Formula & Space group & System & Method & Formation energy E$_{f}$ [eV] \\
\hline
La$_{5}$LuO$_{9}$ & P3m1, no. 156 & V$_\text{O}^{×}$ center (site 7 of 9), vs. pure elements, 45 atoms/cell & SevenNet-l3i5 (machine-learned potential) & 5.58 \\